1. CoN (F-43m), -4.5% uniaxial strain along [110], other dimensions held: PBEsol mean density of states in a window of roughly ±0.2 eV centred on EF 0.668 states/eV per atom, mean Fermi speed 5.153 10⁵ m/s, energy relative to the unstrained structure 22.23 meV/atom, σ (uniaxial, tension positive) -17.71 GPa
2. Ca2AlSi (Amm2): SCAN mean density of states in a window of roughly ±0.2 eV centred on EF 0.300 states/eV per atom, mean Fermi speed 4.465 10⁵ m/s
3. IrB (Cmcm), on the lattice of NiB: HSE06 mean density of states in a window of roughly ±0.2 eV centred on EF 0.177 states/eV per atom, mean Fermi speed 7.749 10⁵ m/s
4. ZnPd5Ti (P4/mmm): HSE06 mean density of states in a window of roughly ±0.2 eV centred on EF 0.352 states/eV per atom, Hill-averaged shear modulus GH 55.02 GPa, Young's modulus (Voigt–Reuss–Hill average) 146.8 GPa, elastic stiffness constant C11 223.2 GPa, elastic stiffness constant C12 100.5 GPa, elastic stiffness constant C13 132.0 GPa
5. Al3InN2As2 (Cm): HSE06 mean density of states in a window of roughly ±0.2 eV centred on EF 0.062 states/eV per atom
6. Zn2Au2Pd (R-3m): LDA mean density of states in a window of roughly ±0.2 eV centred on EF 0.222 states/eV per atom
7. La3RhAl3Sn2 (P-62m): LDA mean density of states in a window of roughly ±0.2 eV centred on EF 0.392 states/eV per atom
8. Al2NiAgTi2 (P-6m2): HSE06 mean density of states in a window of roughly ±0.2 eV centred on EF 0.621 states/eV per atom
9. Ir2Cu2Ni (R-3m), on the lattice of Ir2Cu2Pd: AM05 mean density of states in a window of roughly ±0.2 eV centred on EF 0.970 states/eV per atom, spin polarization near the Fermi level -12.50 %, highest spin moment of any atom 0.262 μB
10. Ti2GeO (R3m): HSE12 mean density of states in a window of roughly ±0.2 eV centred on EF 0.373 states/eV per atom, mean Fermi speed 3.993 10⁵ m/s
11. Ca2CuO3 (dicalcium cuprate) (Immm), biaxial ε∥ = +1%, (100) plane: r2SCAN mean density of states in a window of roughly ±0.2 eV centred on EF 0.117 states/eV per atom, energy relative to the unstrained structure 2.862 meV/atom, mean in-plane stress σ∥ (positive = tensile) 3.630 GPa
12. SnNiSc (F-43m): mBEEF mean density of states in a window of roughly ±0.2 eV centred on EF 0.974 states/eV per atom, mean Fermi speed 3.140 10⁵ m/s
13. W2Nb3 (R-3m): LDA mean density of states in a window of roughly ±0.2 eV centred on EF 0.688 states/eV per atom
14. Pt2TiSe6 (P-3m1), at 6 gigapascals: r2SCAN mean density of states in a window of roughly ±0.2 eV centred on EF 0.241 states/eV per atom
15. AgSbSn (Amm2): HISS mean density of states in a window of roughly ±0.2 eV centred on EF 0.278 states/eV per atom, mean Fermi speed 11.66 10⁵ m/s
16. Re3Ga (Fm-3m), on the lattice of Mn3Ga: PBEsol+SOC mean density of states in a window of roughly ±0.2 eV centred on EF 0.862 states/eV per atom
17. PtLu (Cmcm), in the YPt lattice: AM05 mean density of states in a window of roughly ±0.2 eV centred on EF 0.624 states/eV per atom, mean Fermi speed 5.044 10⁵ m/s
18. La3CdO (Pm-3m): r²SCAN+D3(BJ) (remark: doubtful) mean density of states in a window of roughly ±0.2 eV centred on EF 0.607 states/eV per atom
19. SnLa4Se3 (I4/mmm): r²SCAN+SOC mean density of states in a window of roughly ±0.2 eV centred on EF 0.438 states/eV per atom
20. Ir4YCa (F-43m): r²SCAN+SOC mean density of states in a window of roughly ±0.2 eV centred on EF 0.879 states/eV per atom
21. TaMo2W3 (P4/mmm): HSE06 mean density of states in a window of roughly ±0.2 eV centred on EF 0.333 states/eV per atom, Hill-averaged shear modulus GH 131.1 GPa, Young's modulus (Voigt–Reuss–Hill average) 342.7 GPa, elastic stiffness constant C11 510.6 GPa, elastic stiffness constant C12 181.9 GPa, elastic stiffness constant C13 195.3 GPa
22. Sn2Cd3Te5 (C2/m): TASK mean density of states in a window of roughly ±0.2 eV centred on EF 0.140 states/eV per atom
23. Cd4PdSr (F-43m): r2SCAN mean density of states in a window of roughly ±0.2 eV centred on EF 0.095 states/eV per atom
24. LuNi2B2C (I4/mmm), +0.5% uniaxial strain along [001]: LDA mean density of states in a window of roughly ±0.2 eV centred on EF 0.495 states/eV per atom, energy relative to the unstrained structure 0.146 meV/atom, σ (uniaxial, tension positive) 1.314 GPa